compound; space group; method; weight of the conductivity under 0.5 eV by DMFT, as a share of the bands' [%]; daylight transmittance of a metal's 10 nm film by DMFT [%]; solar absorptance of a flat surface by DMFT [%]; absorption coefficient at 5000 nm by DMFT [per μm]; reflectance at 5000 nm by DMFT [%]; paramagnet's gap in DMFT's optics [eV]
rhombohedral Ti₄LaBa₃O₁₂; No. 155; r²SCAN+DMFT at 600 K with no U on the anions; 83; 93; 82; 21.0; 90; 0.0